DFT results

Ta3Ge2Si4 (C2), -2% uniaxial strain along [100] / GGA-PBE / V/N 15.0 Å^3/atom
ordered Hg0.25Zn0.75Se (P3m1) / PET-OMat-S+D3(BJ) (machine-learned potential) / modulus of rigidity (Hill average) 21.92 GPa / aggregate Young's modulus Y (VRH) 58.31 GPa / elastic stiffness constant C11 83.73 GPa / elastic stiffness constant C12 44.08 GPa / elastic stiffness constant C13 37.59 GPa / elastic stiffness constant C33 110.5 GPa
ordered Nb0.5Ta0.5Si (Cmmm) / PET-MAD-S 1.6 (machine-learned potential) (remark: without LO-TO splitting) / highest optical phonon frequency at Γ 387 1/cm
Cu6GaSn (Pmm2) / PET-OMAD-S (machine-learned potential) (remark: without LO-TO splitting) / highest optical phonon frequency at Γ 232 1/cm
Sc2TaNbO8 (P2), +2.4% uniaxial strain along [100], other dimensions held / TPSS / mh* (harmonic average over directions) 2.304 m0
PbSi3C (C2/m), at 8 GPa / r2SCAN+rVV10 / computed electronic band gap 0.00 eV
VNbO4 (Cmmm), +2.4% biaxial strain in the (001) plane / GGA-PBEsol / V/N 11.1 Å^3/atom
W2MoSi6 (Fmmm), +0.75% uniaxial strain along [001] / GGA-PBEsol / maximum distance from Mo to its first-shell neighbors 2.617 Å / mean lateral strain ε_lat -0.101 %